Ti at the coincidence interface of Cu(111) with Ta-terminated rock-salt TaN(111), most stable site, one solute atom per 0.72 nm², matched at 13:9 surface cells, rotated by 13.9°, TaN strained by -2.3% and -2.3% by r2SCAN (remark: an idealized interface, with no sites tried inside the TaN; the partner has distorted) => shortest Ti-Cu distance from the solute 2.49 Å, shortest Ti-Ta distance from the solute 2.67 Å, Bader charge of the Ti solute 1.27 e, Hirshfeld magnetic moment of the Ti solute 0.00 μB, Voronoi volume of the Ti solute 13.3 Å³
TaN [No. 189], V_Ta–P complex, lowest in energy of the symmetry-distinct Ta sites, P–N coordination number 3 by r2SCAN => vibrational energy ħω of P in the fixed host (lowest of three modes) 43 meV, vibrational energy ħω of P in the fixed host (middle of three modes) 43 meV, vibrational energy ħω of P in the fixed host (highest of three modes) 52 meV
unpassivated Si(111) surface in the 2×2 adatom–rest-atom structure, O atom (bonded to C, and to Si of the surface; accepting an H bond from O) of intact adsorbed acetylacetone (enol), areal coverage of 0.65 per square nanometer by PBEsol ΔSCF on r²SCAN+rVV10 geometries (remark: the real surface's full reconstruction is left out; at best metastable, as a reacted form is lower) => core-level O 1s binding energy (from the vacuum level of the adsorbate-free surface, calibrated to one measured line) 536.83 eV
amorphous indium zinc oxide with an atomic In:Zn ratio of 2:1, In atom (bonded to 6 O; 3.04 Å from the defect) at an O vacancy holding one H (charge -1; as H on metal; the missing O was bonded to 3 In; nearest metals In at 1.8 Å, In at 2.1 Å, In at 2.7 Å, In at 3.5 Å and In at 3.6 Å) by HSE06 on r²SCAN geometries (remark: such values missed their lab check, which had only other elements; a learned potential made the glass; it may ionize in a larger cell; metals trap two of the electrons, and in HSE06 such forms are almost never as stable as charge +1) => quadrupole coupling C_Q of ¹¹⁵In -259 MHz
isolated Mo adatom on Cu(100) whose top layer contains Cr at a fraction of 1/4 by transition-state theory on RPBE with PBEsol's prefactor (remark: not checked against measurements; functionals disagree on its spin; the added element's arrangement is assumed) => rate per path of hopping in the easiest direction (25 °C) 0.00011 s⁻¹, rate per path of hopping in the easiest direction (100 °C) 0.29 s⁻¹, rate per path of hopping in the easiest direction (250 °C) 2200 s⁻¹, rate per path of hopping in the easiest direction (400 °C) 300000 s⁻¹
amorphous Ga-Zn oxide (Ga:Zn = 1:5), O atom (bonded to 4 Zn at 1.94 to 2.02 Å), defect-free, quenched sample 3 by r²SCAN with semicore states (remark: such values missed their lab check; a learned potential made the glass) => quadrupole coupling C_Q of ¹⁷O -1.29 MHz
C [Fd-3m], As on C's site next to N on C's site, charge +1, Cs symmetry, atom: the defect's N, with 2 C and 1 As as neighbours by HSE06 at r²SCAN's lattice => single-atom (Einstein) wavenumber (stiffest axis, with all other atoms held) 1074 cm-1
V_O+NH near the interface of amorphous Al2O3 on amorphous InGaZnO4, 0.4 angstroms inside the Al2O3 (amorphous) from interface 2 by HISS (remark: one site in one model; includes a wider rearrangement of the stack; a lower state of another sort isn't counted; an unsure charge correction; a lower structure may be missing; the passivant doesn't stay bonded at the defect; not checked against measurements) => binding energy (positive if bound) relative to a free NH radical (Fermi level at the VBM of amorphous InGaZnO4) 11.07 eV, binding energy (positive if bound) relative to a free NH radical (Fermi level at mid-gap of amorphous InGaZnO4) 4.38 eV
amorphous In-Zn oxide (In:Zn = 1:5), Zn atom (bonded to 4 O; 3.32 Å from the defect) at an O vacancy (charge +2; the missing O was bonded to 4 Zn; nearest metals Zn at 2.2 Å, Zn at 2.2 Å, Zn at 2.3 Å, Zn at 2.6 Å and In at 2.9 Å) by LAK on r²SCAN geometries (remark: such values missed their lab check; a learned potential made the glass) => quadrupole coupling C_Q of ⁶⁷Zn 28.5 MHz
Zn_Si near the a-SiO2/a-InGaZnO4 interface, 2.1 Å from interface 2 in a-SiO2, coordinated by 4 O by r2SCAN (remark: one site in one model; one charge is only metastable; includes a wider rearrangement of the stack; involves a charge at which the stack's own anions bond to each other; not converged with the cell's size; the same calculation in HSE06 missed its lab check) => transition level above valence band of amorphous InGaZnO4 (+1/0) -1.57 eV
rutile GeO2 [No. 136], Cr_{Ge}, lowest-energy configuration for each charge state by HSE06 (remark: the supercell may bias an open shell's anisotropy; not checked against measurements) => slope of the formation energy with tensile biaxial strain in the (001) plane (charge 0) 19 meV/%, slope of the formation energy with tensile strain under uniaxial stress along [100] (charge 0) 5 meV/%
aqueous cleavage of the Si-O bond of Si(CH3)2-O in the ring Si(CH3)2O(SiH2O)2 (a cluster model of a low-k organosilicate) by HF2⁻, explicit solvation by 3 further H2O, 1 mol dm⁻³ etchant, by an associative mechanism by ωB97M-V/SMD//B3LYP-D4 (remark: this method missed its lab check) => gas-phase electronic part of the Gibbs energy barrier at 25 °C -8.8 kJ/mol, continuum solvation part of the Gibbs energy barrier at 25 °C 37.2 kJ/mol, zero-point part of the Gibbs energy barrier at 25 °C 8.2 kJ/mol, thermal enthalpy part of the Gibbs energy barrier at 25 °C 2.8 kJ/mol, entropic (-TΔS) part of the Gibbs energy barrier at 25 °C 47.6 kJ/mol
ferroelectric LiTaO3 [R3c], interstitial Cu by r²SCAN with HSE06 band edges (remark: a lower state may be missing; the guest may have taken a host atom's site; such peaks were too low in GaN) => emission peak if radiative (hole capture at charge +1) 1.72 eV
Ta at the Σ7 (321)[-111] symmetric tilt grain boundary in fcc Rh, one solute atom per 0.81 nm² by RPBE (remark: only its sign in r2SCAN was checked against measurements) => Rice-Wang change in the work of separation per solute atom (negative if embrittling) (solute at its most stable site on either fracture surface) -0.24 eV
gaseous W(CO)5(NMe3), name: pentacarbonyl(trimethylamine)tungsten by binary-encounter-Bethe (BEB) theory on Hartree-Fock orbitals with an ωB97M-V threshold (remark: not checked against measurements; its ionization threshold is unsure) => total electron-impact ionization cross section at 8 eV 0.357 Å², total electron-impact ionization cross section at 10 eV 1.69 Å², total electron-impact ionization cross section at 12 eV 2.91 Å², total electron-impact ionization cross section at 15 eV 4.55 Å², total electron-impact ionization cross section at 20 eV 8.92 Å², total electron-impact ionization cross section at 30 eV 17.7 Å²
RuSi [No. 221], relaxed [111] tensile loading at a fixed hydrostatic pressure of 4 GPa, with the pressurized crystal as the stress and strain reference by RPBE (remark: not checked against measurements; in r2SCAN an instability sets in before the peak) => ideal tensile strength (first peak of the true stress) 20.5 GPa, engineering tensile strain at the peak stress 27.5 %
HfO2/SiO2 on Si0.75Ge0.25(001) strained to Si, O atom (bonded to 2 Si at 1.68 Å with an angle of 158°; 1.2 Å from the defect's centre; 0.5 Å into the Si0.75Ge0.25 from the Si0.75Ge0.25/SiO2 interface at the channel's upper face) at a Si vacancy (charge 0; 1.7 Å into the Si0.75Ge0.25 from the Si0.75Ge0.25/SiO2 interface at the channel's upper face) in a stack by PBEsol ΔSCF on HSE06 geometries (remark: atoms' shifts narrowly missed their lab check; one small model of the interface; the alloy is an ordered stand-in; atoms move off their sites; a final state kept from drawing electrons into an empty level; includes this model's interface dipole) => core-level O 1s binding-energy shift (relative to the mean line inside the amorphous SiO2 on the channel's upper face without the defect) -1.02 eV, initial-state part of the O 1s shift (relative to the mean line inside the amorphous SiO2 on the channel's upper face without the defect) 0.21 eV, final-state (screening) part of the O 1s shift (relative to the mean line inside the amorphous SiO2 on the channel's upper face without the defect) -1.23 eV
beta-Ga2O3, Be_{Ga}–Ti_{Ga}, charge 0, on the Ga site with 4 O at 1.84 to 1.87 Å and the Ga site with 6 O at 1.94 to 2.08 Å, atom: O with 1 Ti at 1.81 Å, 1 Be at 1.87 Å and 1 Ga at 2.03 Å, 1.8 Å from the defect by PBEsol ΔSCF on r²SCAN geometries (remark: such values missed their lab check) => core-level O 1s binding-energy shift (relative to the same site in the perfect crystal) -0.14 eV, core-level O 1s binding-energy shift (relative to the mean over O's sites in the perfect crystal) -0.36 eV
diffusion of the pair of substitutional Cu and a vacancy on Si sites along the (103)[010] symmetric tilt grain boundary in C11b WSi2 by r2SCAN (remark: not checked against measurements) => segregation energy from the same defect in bulk WSi2 (negative if bound) -2.46 eV
tetragonal SrTiO3 [No. 140], Cr_{Ti}, charge +1, spin 1/2, about C1 symmetry, nucleus: Cr with 6 O at 1.75 to 2.11 Å, part of the defect and with the most spin by r²SCAN on HSE06 geometries (remark: transition-metal guests' couplings missed their lab check; some of the distortion may be the host's own; the orbital term is left out, and may be large; in a test radical the isotropic part was over 25% off the all-electron value) => axial ⁵³Cr hyperfine coupling b (A∥ = a + 2b) 23.9 MHz
W [Im-3m], adsorbed atomic F on the (110) surface, unreconstructed, with the step along [1-11], on the vicinal (5 4 -1) surface with terraces 11.6 Å wide, one F per 8.2 Å of step, with F at the step, bonded to 2 W of the step's edge by PBEsol (remark: converged only to about 0.04 eV) => change in the work function from the clean surface's 0.11 eV
hydroxylated monoclinic ZrO2(-111), with 4.5 bridging OH per nm², surface Zr atom (bonded to 6 O, and to N of the adsorbate; 1.1 Å below the adsorbate-free surface's top heavy atom) beside the adsorbed product of the step O-H* + Ta(NtBu)(NEt2)3 → O-Ta(NtBu)(NEt2)2* + HNEt2, coverage 0.75 per nm² by PBEsol ΔSCF on r²SCAN+rVV10 geometries (remark: its lab check passed, but had no case like this; its calibration, in a metal, may not carry over; the product may have lower forms; less sure for a transition metal in a compound) => core-level Zr 3d5/2 binding energy (from the vacuum level of the adsorbate-free surface, calibrated to one measured line) 185.78 eV
ZB InP, Na_{In}, charge -1, spin 1/2, about C3v symmetry, nucleus: P with 3 In at 2.50 to 2.51 Å and 1 Na at 2.66 Å, 4.55 Å from the atom with the most spin, mean of 3 alike by DD-PBE0 on HSE06 geometries (remark: the isotropic part lacks core polarization) => isotropic ³¹P hyperfine coupling a 10.3 MHz, axial ³¹P hyperfine coupling b (A∥ = a + 2b) 8.26 MHz
amorphous Al2O3 with 7.2 F per nm², F atom (bonded to Al of the surface) of reacted CF2 (split into CF (on Al and O) and F (on Al)), coverage 0.90 per nm² by HSE06 ΔSCF on r²SCAN+rVV10 geometries (remark: its lab check passed, but had no case like this; one small patch, and a learned potential made the glass; the surface is metastable, as it has a lower form; other products may be lower) => core-level F 1s binding energy (from the vacuum level of the adsorbate-free surface, calibrated to one measured line) 691.51 eV
MgZnO2 [Pmc21], P on O's site, an ordered alloy, on the 2a site with 2 Mg + 2 Zn neighbours at a mean 1.98 Å by r2SCAN => distance from the P atom to its nearest neighbour, O (charge +7) 1.53 Å, displacement of the P atom from the lattice site (charge +7) 1.72 Å, distance from the P atom to its nearest neighbour, O (charge +5) 1.62 Å, displacement of the P atom from the lattice site (charge +5) 1.58 Å, distance from the P atom to its nearest neighbour, O (charge +3) 1.66 Å, displacement of the P atom from the lattice site (charge +3) 1.49 Å
a-InGaZnO (In:Ga:Zn = 5:1:6), In atom (bonded to 5 O; 3.45 Å from the defect) at interstitial H (charge -1; as a hydroxyl; nearest metals Zn at 2.5 Å, Zn at 2.6 Å, Ga at 2.7 Å, In at 2.7 Å and In at 2.8 Å) by r2SCAN (remark: not checked against measurements; a learned potential made the glass; it may ionize in a larger cell; metals trap two of the electrons, and in HSE06 such forms are almost never as stable as charge +1; includes a lasting rearrangement of the glass; without the cell's charged background, about 0.2 eV higher per unit of positive charge; with the core hole its sign may differ) => initial-state In 1s binding-energy shift (relative to its element's mean in the defect-free film) 0.08 eV, initial-state In 1s binding-energy shift (relative to the same atom without the defect) 0.13 eV
amorphous indium gallium oxide with an atomic In:Ga ratio of 1:1, Ga atom (bonded to 4 O; 3.35 Å from the defect) at an O vacancy holding one H (charge -1; as H on metal; the missing O was bonded to 3 In and 1 Ga; nearest metals Ga at 1.5 Å, In at 2.4 Å, In at 2.4 Å, In at 2.5 Å and Ga at 3.6 Å) by r2SCAN (remark: such values missed their lab check; a learned potential made the glass; it may ionize in a larger cell; metals trap two of the electrons, and in HSE06 such forms are almost never as stable as charge +1) => quadrupole coupling C_Q of ⁷¹Ga 10.4 MHz, field-gradient asymmetry η 0.08
F diffusion in fcc Al along the Σ3 (111) symmetric tilt grain boundary with tilt axis [1-10] by RPBE (remark: the same calculation in r2SCAN missed its lab check) => energy of the substitutional F above the most stable state of F there 0.01 eV, energy of the pair of substitutional F and a vacancy on Al sites above the most stable state of F there 0.00 eV, energy of the interstitial F above the most stable state of F there 0.33 eV
an extra Y atom in amorphous Ru46W28N26, relaxed from the largest voids, mean over sites by RPBE on r²SCAN geometries (remark: not checked against measurements; a learned potential made the glass; the glass settled further at some sites; an estimate, as the glass settled further at some sites) => solution energy (against bulk Y) -1.58 eV
Nb4N3 [No. 139], vanadium diffusing by the vacancy mechanism, substitutional on the Nb site, paired with V_Nb by PBEsol on r²SCAN geometries => magnetic moment of V (in the lowest state) 0 μB
H_i at the SiO2/Al0.25Ga0.75N interface for both polarities of Al0.25Ga0.75N, SiO2/Al0.25Ga0.75N(000-1) (N face) interface 2, 2.6 Å into the Al0.25Ga0.75N, 1 N bonded at q = +1, 3 Al bonded at q = -1 by r2SCAN (remark: one site in one model; a metastable level in HSE06; the H stays a proton, with its electrons on the stack's own atoms; its depth differs with its charge; the same calculation in HSE06 missed its lab check) => transition level above valence band of Al0.25Ga0.75N (0/-1) 1.88 eV
CH3O adsorbed on Mo(321) precovered with 9.0 CO per nm², 1.11 nm² cell by rev-vdW-DF2 (remark: the layer has a lower arrangement that the search missed; the search may have missed a lower arrangement of the layer) => net Bader charge on the adsorbate -0.52 e, work function change on adsorption -0.47 eV, highest harmonic wavenumber of the adsorbate 3049 cm-1